First-principles data

[r2SCAN+SOC] Rh3Ga (space group Pm-3m), (111) surface, 10.9 Å film: surface energy = 1.65 J/m2
[r2SCAN] MgSeO3 (space group Pnma), (100) surface, 8.8 Å film: surface energy = 0.69 J/m2
[PBEsol] (100)-oriented TiPt7 surface (space group I4/mmm), 3.9 Å thin film: surface energy = 2.40 J/m2
[PET-OMAD-S (machine-learned potential)] (11-20)-oriented ordered Ga0.2Al0.8P0.4As0.6 surface (space group R3m), 7.9 Å thin film: surface energy = 0.82 J/m2
[MACE-MPA-0 (machine-learned potential)] (10-11)-oriented BaCa2Mg2Sn2 surface (space group R-3m), 13.0 Å thin film: surface energy = 0.61 J/m2
[r2SCAN+SOC] (10-10)-oriented Mg4Rh2PtAu surface (space group R-3m), 6.4 Å thin film (remark: doubtful: it includes the strain energy of another functional's geometry): surface energy = 1.73 J/m2
[PET-OMAD-S (machine-learned potential)] (010)-oriented Pb4SnSTe4 surface (space group Cm), 4.6 Å thin film: surface energy = 0.23 J/m2
[PET-OMat-S (machine-learned potential)] (010)-oriented Ba2AuSe surface (space group Pmmn), 13.1 Å thin film: surface energy = 0.26 J/m2